Calculated properties

monoclinic HfO2 (space group P21/c), In on Hf's site next to S on O's site, charge 0, spin 1/2, on the O site with 3 Hf at a mean 2.08 Å, about C1 symmetry, nucleus: O with 2 Hf at 2.06 to 2.07 Å, 1 In at 2.34 Å and 1 S at 2.36 Å, 2.36 Å from the atom with the most spin / PBEsol on HSE06 geometries (remark: this charge is never the stable one) / isotropic hyperfine parameter a for ¹⁷O -44.0 MHz / anisotropic ¹⁷O hyperfine coupling constant b (A∥ = a + 2b) -50.3 MHz / nuclear quadrupole coupling constant of ¹⁷O -4.14 MHz / atomic spin population (Voronoi partitioning) 0.319 electrons
reaction HfCpCl3(g) + (CH3)3CNH2(g) → HfN(s) + CH3C(CH2)CH3(g) + 5/2 C2H2(g) + 3 HCl(g) / RPBE//rev-vdW-DF2 (remark: this method missed its lab check, putting depositions too far uphill) / reaction energy without zero-point or thermal corrections 8.32 eV / free energy change of the reaction at 200 °C, 1 bar of each gas 4.49 eV / free energy change of the reaction at 300 °C, 1 bar of each gas 3.82 eV / free energy change of the reaction at 400 °C, 1 bar of each gas 3.15 eV
surface-fluorinated α-Al2O3(0001), 10.2 F nm⁻², ligand transfer F* + SiCl3(CH3) → Cl* + SiFCl2(CH3), which hands Cl to a top Al atom (originally bonded to 2 O and 2 F), surface area of 1.37 nm² per cell / transition-state theory on rev-vdW-DF2//r2SCAN+rVV10 (remark: r2SCAN+rVV10 missed its lab check on barriers; the barrier may be largely the molecule's release from another site; the starting site has a lower form) / common logarithm of the reaction frequency per free site in s⁻¹ at 150 °C, gas supplied at 1 Torr -2.0 / common logarithm of the reaction frequency per free site in s⁻¹ at 250 °C, gas supplied at 1 Torr -1.5 / common logarithm of the reaction frequency per free site in s⁻¹ at 350 °C, gas supplied at 1 Torr -1.2 / log10 k_ads→TS (s⁻¹) at 150 °C, adsorbed state as reactant 6.0 / log10 k_ads→TS (s⁻¹) at 250 °C, adsorbed state as reactant 7.2 / log10 k_ads→TS (s⁻¹) at 350 °C, adsorbed state as reactant 8.0
anatase (TiO2), defect pair of an yttrium atom occupying a titanium lattice site and an yttrium atom occupying a titanium lattice site, charge -1, spin 1/2, about C1 symmetry, nucleus: O with 3 Ti at 1.91 to 1.99 Å, 2.6 Å from the atom with the most spin / DD-PBE0 on HSE06 geometries / isotropic hyperfine parameter a for ¹⁷O -12.2 MHz / anisotropic ¹⁷O hyperfine coupling constant b (A∥ = a + 2b) -9.00 MHz / atomic spin population (Voronoi partitioning) 0.052 electrons
(001)-oriented SrZrO3/BaZrO3 perovskite superlattice, period of 1 + 1 cation planes, relaxed to zero stress, P21/m symmetry, axes a_pc ≤ b_pc / DFT-PBEsol (remark: the same calculation in r2SCAN+rVV10 missed its lab check) / soft-mode frequency ω_s in the a direction 119 cm-1 / soft-mode wavenumber along b 105 cm-1 / soft-mode frequency (E ∥ c) 105 cm-1 / proportion of the ionic dielectric response along a arising from the soft phonon 0.23 / fraction of the b-axis ionic permittivity due to the soft mode 0.18 / soft-mode share of the c-axis lattice permittivity 0.19
amorphous InGaZnO4 with 6.9 OH per nm², band of the O-H stretch of OH bonded to Ga (one mode per cell) at the reacting site before the step O-H* + SiMe3(NMe2) → O-SiMe3* + HNMe2, 1.2 nm² cell / rev-vdW-DF2 (remark: such values missed their lab check in r2SCAN+rVV10; one small patch, and a learned potential made the glass) / harmonic vibrational wavenumber ν̃ 3670 cm-1
Ce-doped MgZnO2 (Pmc2₁) with 3.12% of the Mg sites replaced by Ce (6.6×10²⁰ cm⁻³), ordered-alloy model without spin-orbit coupling, periodic arrangement of neutral dopant atoms, undoped bulk r2SCAN cell dimensions / TASK on r2SCAN geometries (remark: not checked against measurements) / Ce-projected weight of the conduction-band edge 3.9 % / conduction band edge spin splitting (minority minus majority) 0.027 eV
adsorbed cyclo[C(CH3)N(CH3)SiHN(CH3)] on Ni–Si-terminated NiSi(010) (lattice setting b < a < c) / r2SCAN+rVV10//rev-vdW-DF2 (remark: the same calculation in rev-vdW-DF2 missed its lab check) / reaction energy of formation from gaseous CH4, NH3, SiH4 and H2 2.29 eV